{"compound": "monoclinic HfO₂", "system": "Re_Hf center, net spin moment: 2 μB for charge +1, 3 μB for charge 0", "method": "HISS + one-dimensional multiphonon theory with HSE06 coupling", "remark": "a lower electronic state was found; other routes probably dominate; depends on where the coupling is taken; such values missed their lab check badly, and real capture can be far faster", "electron capture cross-section σn at room temperature via direct multiphonon emission, defect charge q = +1 before capture [cm²]": 5.1e-18}